At the TASK on r2SCAN geometries level, Zn<sub>2</sub>SnO<sub>4</sub> (P<sub>4122</sub>) doped with 1.5×10^21 cm^-3 Cl on O sites (3.12% substitution) (periodic array of neutral dopants, site beside 3 Zn and 1 Sn, at the undoped r2SCAN lattice, site symmetry 1, no spin-orbit coupling) (remark: not checked against measurements) shows a cell volume times rms matrix element of the dopant potential between conduction states separated by 0.81 Å⁻¹ and lying 1.69 eV from the band edge of 9 eV Å³.
According to HSE06 on r2SCAN geometries, ZnO (space group P63mc) doped with 2.6×10²¹ cm⁻³ As (6.25% of the Zn sublattice) (periodic array of neutral dopants, at the undoped r2SCAN lattice, site symmetry m, no spin-orbit coupling) (remark: not checked against measurements) has a cell volume times rms matrix element of the dopant potential between conduction states separated by 0.60 Å⁻¹ and lying 1.05 eV from the band edge of 170 eV Å³.